First-principles data

Crystal  Symmetry  Functional  Result
InGeSe₃  R3̄  HSE06  calculated least direct gap 1.82 eV
Ga₂SiSe  I4̄2d  r2SCAN+rVV10  magnetic moment 0.00 μB/atom